Simulation summary

MoSe2Te6W3 in No. 6, biaxially strained by -4.5% in the (001) plane
functional: r²SCAN+D3(BJ)
volume per atom: 23.2 A^3/atom

Ga2Mn2Na2O7 in No. 164
functional: PBE+U
formation energy: -1.70 eV atom⁻¹

B2BaO7V2 in No. 63
functional: r2SCAN
net magnetic moment μ: 0.00 Bohr magnetons per atom

TiO2 in Pnma, +1.5% shear strain between [100] and [010]
functional: HSE03
computed E_gap: 4.53 eV
lab value: unstrained TiO2 (phase not stated): band gap 3.05 eV (at T above 800 K)

GaTa in No. 65
functional: PBEsol
lowest ω_opt(Γ) (< 0 if imaginary): 46.12 cm^-1

Pt2AgNiSi4 in Pm
functional: PBE
density of electronic states g(E) within roughly 0.2 eV on either side of the Fermi level: 0.366 states/eV per atom

Ti2Ga in P63/mmc
functional: PW91
density of electronic states g(E) within roughly 0.2 eV on either side of the Fermi level: 1.205 states/eV per atom

cubic perovskite CsCdF3 in Pm-3m, +2% biaxial strain in the (001) plane
functional: r2SCAN
ΔE vs. the undeformed cell: 4.701 meV atom⁻¹
average in-plane normal stress (+ tensile, − compressive): 2.392 GPa

IIn, 2D sheet
functional: HSE06@PBE
computed E_gap: 2.72 eV

Sc2InGaO6 in R3, -3% uniaxial strain along [0001]
functional: PBE
remark: doubtful
hole effective mass (harmonic mean over directions): 1.348 m_e

NiPd3Sb12 in No. 148
functional: PBE
computed lowest unoccupied minus highest occupied band energy on the Brillouin-zone sampling grid (can exceed the band gap, 0 if smaller than 0.1 eV): 0.00 eV

B27 SiTi
functional: PBE
longest Si bond length in the first coordination shell: 2.768 angstrom

AuCuLi4Sb2 in No. 160, under biaxial strain of +3% in the (0001) plane, other dimensions fixed
functional: PET-OMat-S (machine-learned potential)
ΔE vs. the undeformed cell: 11.84 meV atom⁻¹
average in-plane normal stress (+ tensile, − compressive): 3.424 GPa

TiMo2Co2Si3 in Cmcm, at 2 GPa
functional: PBE
volume per atom: 13.2 A^3/atom

LuO3Sc in No. 156
functional: MACE-MPA-0 (machine-learned potential)
remark: without LO-TO splitting
maximum zone-center phonon frequency (no LO-TO splitting): 519 cm^-1

GeSeSn4Te4 in No. 160, biaxially strained by +1.2% in the (0001) plane
functional: PBEsol
computed direct gap E_g,dir: 0.163 eV

Cu2FeOF5 in P31
functional: PBE+U
length of lattice vector a: 5.087 angstrom
length of lattice vector c: 13.90 angstrom

Cd3ZnS3Se in R3m, +2.4% biaxial strain in the (10-10) plane
functional: PBEsol
lowest ω_opt(Γ) (< 0 if imaginary): 51.55 cm^-1

Cd2SSe in No. 115
functional: r²SCAN+D3(BJ)
computed E_gap: 1.25 eV

AlB3N4 in Imm2, at 6 GPa
functional: GLLB-SC
effective mass of electrons: 0.67 m_e

As2BIn6P5 in No. 107
functional: PET-OMAD-S (machine-learned potential)
remark: without LO-TO splitting
maximum zone-center phonon frequency (no LO-TO splitting): 846 cm^-1

MoS4W in No. 187
functional: PBE+D3(BJ)
lowest ω_opt(Γ) (< 0 if imaginary): 33.83 cm^-1
mean electronic dielectric constant ε_∞: 12.17
static refractive index n(0) averaged over directions: 3.489

ClNa3O in No. 221, biaxially strained by -1% in the (111) plane
functional: PBEsol
computed E_gap: 2.09 eV

Pt2Sn3 in P63/mmc
functional: PET-OMat-S (machine-learned potential)
C44: 26.49 GPa
Poisson's ratio ν_H in the Hill approximation: 0.381
isotropic aggregate V_P: 3.530 km s⁻¹
shear sound speed (polycrystalline): 1.547 km s⁻¹
Debye temperature derived from elastic moduli: 184.7 K

Cd2Li2NP in No. 160
functional: SevenNet-0 (machine-learned potential)
C44: 27.45 GPa

Hf2O5Rb2 in No. 123
functional: PBE
formation energy: -2.74 eV atom⁻¹

GaO6Sr2Ta in No. 225
functional: r2SCAN
computed E_gap: 4.54 eV

AgSn3 in No. 221, [001]–[110] shear strain: +3%
functional: PBE
mean Fermi speed: 8.080 10⁵ m/s
shear stress: 0.505 GPa

GaAlP2 in P3m1, P3m1 order with 12% unlike pairs
functional: PBE
volume per atom: 20.9 A^3/atom

B3N2Sb in No. 157
functional: mBJ
hole effective mass (harmonic mean over directions): 0.884 m_e

Pb5S3Te2 in No. 166, biaxially strained by -1.6% in the (0001) plane
functional: PBE
hole effective mass (harmonic mean over directions): 0.125 m_e
ΔE vs. the undeformed cell: 3.652 meV atom⁻¹
average in-plane normal stress (+ tensile, − compressive): -1.222 GPa

AlGaO4Zn in No. 160
functional: SevenNet-0 (machine-learned potential)
volume per atom: 10.6 A^3/atom